formula	symmetry	system	functional	remark	result
Cu	Fm-3m, no. 225	free-standing 1.24 nm thick (111) film, slab of 6 atomic layers, ordered F adlayer (9 atoms/nm²) on the top surface	r²SCAN	-	N(EF) per atom of the conductor 0.297 states/(eV atom)
clean Ru(0001) surface	-	reaction [C4H10O3P]H* + Hf(NEtMe)4 → [C4H10O3P]Hf(NEtMe)3* + HNEtMe (Hf(NEtMe)4 = tetrakis(ethylmethylamido)hafnium) at a full inhibitor layer of butylphosphonic acid (bound by BuPO3H2 → PC4H10O3* + ½ H2; 5.7 per nm²), less one molecule per cell,, 1.57 nm² supercell	r²SCAN+rVV10	not checked against measurements; a chelated product may be lower; a product has no bond to the surface, and might desorb; the reference layer relaxed to a lower form	reaction energy with the products still adsorbed, referenced to the separated reactants -1.24 eV
monocation [Cu(CH4N2S)(H2O)3]⁺ in water solution	-	distorted tetrahedral, singlet, ligand bound by 1 S; ligand, in any protonation state: thiourea	ωB97M-V/SMD//B3LYP-D4 with no outer waters	-	Cu partial atomic charge (IAO) 0.68 e; intrinsic atomic orbital charge on the thiourea ligand 0.14 e; average IAO charge per water ligand 0.06 e; IAO partial charge of the most positively charged hydrogen atom 0.430 e
amorphous Al2O3 with 7.2 OH per nm²	-	reaction [C4H10O3P]* + Mo(PhEt)2 → [C4H10O3P]Mo(PhEt)* + PhEt (Mo(PhEt)2 = bis(ethylbenzene)molybdenum) at a full inhibitor layer of butylphosphonic acid (bound by BuPO3H2 + OH* → PC4H10O3* + H2O; 5.4 per nm²), 1.11 nm² cell, gas at 10 Pa	transition-state theory on HSE06-D3(BJ)//r²SCAN+rVV10	not checked against measurements; from a constrained structure, not a true saddle; one patch of a glass that a learned potential made; the constraint may raise the top; the reference layer relaxed to a lower form; the slab has a lower form; with estimated vibrations	log10 of the reaction probability at 250 °C -38.6
Sb-doped 4H-SiC (P6₃mc, 1.3×10²¹ cm⁻³, 2.78% of C sites substituted)	-	uncharged dopants in a regular array, each on a hexagonal site next to 4 silicon atoms, r2SCAN lattice as before doping, 3m symmetry at the dopant, SOC ignored	r²SCAN	not checked against measurements; another form is close in energy, and other methods may prefer it	doped-to-undoped band velocity ratio at the Fermi surface, corrected for supercell band folding 0.97; spectral weight of the band crossing EF after unfolding 71 %; Sb contribution to the band at the Fermi level 5.4 %; pre-doping band weight on the replaced atom at EF 0.7 %
non-crystalline Ga-Zn oxide of metal composition Ga:Zn = 1:2	-	O atom (neighbours Ga at 1.86 Å (which has 4 O), Zn at 1.99 Å (3 O), Zn at 2.00 Å (4 O), Zn at 2.03 Å (3 O); 2.91 Å from the defect) at an O vacancy (charge +1; the missing O was bonded to 4 Zn; nearest metals Zn at 1.8 Å, Zn at 2.2 Å, Zn at 2.2 Å, Zn at 2.5 Å and Zn at 3.3 Å)	HSE06 on r²SCAN geometries	a learned potential made the glass; it may ionize in a larger cell; this form is never the stable one in HSE06	integrated s spin density within the atom's PAW sphere 0.016 electrons; l = 1 projected spin population in the atom's PAW augmentation sphere 0.035 electrons
an isolated pair of neutral Ne and As atoms	-	lowest electronic state found, relative to the separate atoms	scalar-relativistic ωB97M-V	not checked against measurements	interatomic potential energy U(r) at r = 0.45 Å 909.0 eV; interatomic potential energy U(r) at r = 0.5 Å 670.6 eV; interatomic potential energy U(r) at r = 0.6 Å 392.3 eV; interatomic potential energy U(r) at r = 0.7 Å 238.6 eV; interatomic potential energy U(r) at r = 0.8 Å 142.5 eV; interatomic potential energy U(r) at r = 0.9 Å 85.00 eV
Σ43 (335)[1-10] symmetric tilt grain boundary in fcc Ag	-	-	PBEsol + Landauer transport	the same calculation in r2SCAN missed its lab check; a lower structure may exist; may depend on the cell's size	specific resistance (resistance × area) 0.138 fΩ m²; average electron reflection coefficient 10.7 %; area-normalised Landauer conductance, G/A 0.7699 ×10¹⁵ S/m²
the reaction Al(CH3)Cl2* → Al(CH3)Cl* + Cl* on Al-terminated θ-CuAl2(001)	-	-	harmonic transition-state theory on rev-vdW-DF2	this method missed its lab check on barriers	200 °C forward rate constant, log10(k/s⁻¹) 9.9; 300 °C forward rate constant, log10(k/s⁻¹) 10.4; 400 °C forward rate constant, log10(k/s⁻¹) 10.8; base-10 logarithm of the per-site reverse rate constant in s⁻¹ at 300 °C and unit coverages 10.8; log10 of the reactive uptake coefficient per gas-surface collision at T = 300 °C 0.0
a-InGaZnO4	-	O atom (bonded to 2 Ga and 2 Zn; 3.41 Å from the defect) at an O vacancy holding one H (charge +1; as H on metal; the missing O was bonded to 2 Ga and 1 Zn; nearest metals Zn at 2.2 Å, Ga at 2.2 Å, Ga at 2.4 Å, Zn at 2.8 Å and Ga at 3.2 Å)	HSE06 on r²SCAN geometries	such values missed their lab check; a learned potential made the glass	¹⁷O quadrupole coupling constant (C_Q) 3.15 MHz
non-crystalline In-Ga oxide of metal composition In:Ga = 1:5	-	Ga atom (bonded to 6 O; 3.63 Å from the defect) at an O vacancy (charge 0; the missing O was bonded to 1 In and 3 Ga; nearest metals Ga at 1.3 Å, In at 2.2 Å, Ga at 2.4 Å, Ga at 3.0 Å and In at 3.5 Å)	r²SCAN	such values missed their lab check; a learned potential made the glass	⁷¹Ga quadrupole coupling constant (C_Q) -10.6 MHz; EFG tensor asymmetry 0.70
a Si dangling bond (backed by two O and one Si) near the interface of SiO2 on Si0.75Ge0.25(110) strained to Si	-	1.4 Å into the amorphous SiO2 from interface 1, total charge 0, reaction: Si• + H2 → Si-H + H	RPBE	one path at one site in one model; the released atom ends up bonded, not free; the same calculation in HSE06 missed its lab check	EIS relative to neutral DB + H2(g) 0.38 eV; energy of the transition state with respect to the neutral dangling bond plus free H2 1.42 eV; final-state energy relative to the isolated neutral dangling bond and gas-phase H2 0.42 eV; energy of the separated products relative to the separated reactants 1.00 eV
an isolated pair of neutral Rh atoms	-	lowest electronic state found, head-on collision, by centre-of-mass energy	scalar-relativistic PBE0	not checked against measurements	distance of closest approach at 1 eV 1.790 angstrom; distance of closest approach at 3 eV 1.705 angstrom; distance of closest approach at 10 eV 1.558 angstrom; distance of closest approach at 30 eV 1.371 angstrom; distance of closest approach at 100 eV 1.130 angstrom; distance of closest approach at 300 eV 0.913 angstrom
amorphous SiO2 with 4.1 OH/nm²	-	reaction O-H* + AlMe2(OiPr) → O-AlMe(OiPr)* + CH4 (AlMe2(OiPr) = isopropoxodimethylaluminium), 1.45 nm² slab cell, gas phase at 10 Pa	transition-state theory on HSE06-D3(BJ)//r²SCAN+rVV10	r2SCAN+rVV10 missed its lab check on sticking probabilities; one patch of a glass that a learned potential made; the adsorbed and transition states count from slightly different forms of the surface; the slab has a lower form; with estimated vibrations	log₁₀ of the net reaction rate per surface site (s⁻¹) at 150 °C, side reactions ignored 4.1; log₁₀ of the net reaction rate per surface site (s⁻¹) at 250 °C, side reactions ignored 4.3; log₁₀ of the net reaction rate per surface site (s⁻¹) at 350 °C, side reactions ignored 4.2; log₁₀ of the net reaction rate per surface site (s⁻¹) at 450 °C, side reactions ignored 3.8
non-crystalline In-Ga oxide of metal composition In:Ga = 3:1	-	O atom (neighbours In at 2.04 Å (which has 5 O), In at 2.13 Å (6 O), In at 2.14 Å (6 O), Ga at 2.34 Å (4 O); 2.54 Å from the defect) at an O vacancy holding two H (charge 0; as two H on metals; the missing O was bonded to 1 In and 2 Ga; nearest metals Ga at 1.9 Å, Ga at 2.0 Å, In at 2.3 Å, In at 3.2 Å and Ga at 3.2 Å)	LAK ΔSCF on r²SCAN geometries	not checked against measurements; a learned potential made the glass	O 1s core-level shift (CLS) from the mean O binding energy in the pristine film -0.14 eV
the transition state of the gas-phase protolysis WOF4 + HCl → WOClF3 + HF	-	singlet path	ωB97X-D3(BJ)	-	length of the forming H–F bond 1.10 angstrom; Mayer bond order (MBO) of the H–F bond being formed 0.53
parallel-plate capacitor of wurtzite-type Al0.67Sc0.33N(0001) with both Pt(111) plates grounded	-	8 cation planes thick, ordered alloy with zigzag chains of the rarer cation, fcc Pt strained to fit the film, abrupt single-domain model, with 1/3 N removed and 1/3 O added for each outermost cation at its top interface, polarized away from the top interface	r²SCAN+rVV10	not checked against measurements	Ez in the film (+z along the out-of-plane polarization) 1.1 MV/cm
SiH2Cl2(a) → SiHCl2(a) + H(a) on the W(110) facet	-	-	harmonic transition-state theory on optB88-vdW//rev-vdW-DF2	the same calculation in rev-vdW-DF2 missed its lab check on barriers; it probably has a faster way to split	200 °C forward rate constant, log10(k/s⁻¹) 12.9; 300 °C forward rate constant, log10(k/s⁻¹) 12.9; 400 °C forward rate constant, log10(k/s⁻¹) 13.0; base-10 logarithm of the per-site reverse rate constant in s⁻¹ at 300 °C and unit coverages 10.5; log10 of the reactive uptake coefficient per gas-surface collision at T = 300 °C 0.0
amorphous In-Ga-Zn-O (In:Ga:Zn = 2:2:1)	-	Ga atom (bonded to 5 O; 3.63 Å from the defect) at interstitial H (charge -1; as H on metal; nearest metals Ga at 1.7 Å, Zn at 1.7 Å, In at 3.0 Å, Ga at 3.0 Å and In at 3.2 Å)	r²SCAN	not checked against measurements; a learned potential made the glass; usually not the lowest form at this charge; includes a lasting rearrangement of the glass; without the cell's charged background, about 0.2 eV higher per unit of positive charge; with the core hole its sign may differ	Ga 1s binding energy shift in the initial-state approximation, relative to the Ga mean in the pristine film -0.15 eV; defect-induced initial-state shift in the Ga 1s binding energy of the same atom 0.06 eV
the reaction Al(CH3CH(CH2)CH3)2(CH3CH(CH3)O)* → Al(CH3CH(CH2)CH3)(CH3CH(CH3)O)* + CH3CH(CH2)CH3* on Al-terminated Al3Ti(110)	-	-	r²SCAN+rVV10//rev-vdW-DF2	the same calculation in rev-vdW-DF2 missed its lab check; no saddle, as the path falls straight to the products; the top lies below the separated reactants or products	top of the proposed energy profile, referenced to the adsorbed reactant -0.08 eV; Ea,app along the proposed path (gas-phase reactant as reference) -2.16 eV
bare TiN(100)	-	reaction Mo(C6H6)2 → C12H11Mo* + H* (by C-H scission, on the surface's metal atoms) at a full inhibitor layer of bis(dimethylamino)dimethylsilane (bound by SiMe2(NMe2)2 → SiC4H12N* + C2H6N*; 1.1 per nm²), less one molecule per cell,, 1.78 nm² cell, gas at 10 Pa	transition-state theory on optB88-vdW//r²SCAN+rVV10	not checked against measurements; a structure isn't fully relaxed; assumes that the H is carried off; its electronic state is in doubt; with estimated vibrations	log₁₀ of the net reaction rate per surface site (s⁻¹) at 150 °C, side reactions ignored -6.2; log₁₀ of the net reaction rate per surface site (s⁻¹) at 250 °C, side reactions ignored -5.0; log₁₀ of the net reaction rate per surface site (s⁻¹) at 350 °C, side reactions ignored -4.1
MnP-type NiSi(010)/7 F atoms per nm²/MnP-type NiSi(010) junction	-	bottom-up layer sequence, 0° between close-packed rows	LAK + Landauer transport	the same calculation in r2SCAN missed its lab check on sharp joins of pure metals; an idealized interface; a lower structure may exist	specific resistance (resistance × area) 2.40 fΩ m²; average electron reflection coefficient 57.1 %; area-normalised Landauer conductance, G/A 0.2378 ×10¹⁵ S/m²
gas-phase dissociative electron attachment e⁻ + InMe(tBu) → In(tBu) + CH3⁻	-	-	r²SCAN-D4//ωB97X-D3(BJ)	not checked against measurements	0 K thermochemical threshold energy 1.31 eV
hydroxylated monoclinic HfO2(-111) surface (2.3 terminal OH/nm², 2.3 bridging OH/nm²)	-	surface Hf atom (bonded to 6 O, and to O of the adsorbate; 1.8 Å below the adsorbate-free surface's top heavy atom) beside the adsorbed product of the step (O)2Hf(NEtMe)2* + H2O → (O)2Hf(NEtMe)(OH)* + HNEtMe (earlier: Hf(NEtMe)4 binds at O-H and loses NEtMe as HNEtMe, then the grafted group loses NEtMe as HNEtMe to another O-H), adsorption density 0.76 nm⁻²	r²SCAN on r²SCAN+rVV10 geometries	the product may have lower forms	atoms-in-molecules (AIM) charge on Hf in the ground state 2.66 e; Bader atomic charge q(Hf) in the core-hole final state, hole charge counted 2.81 e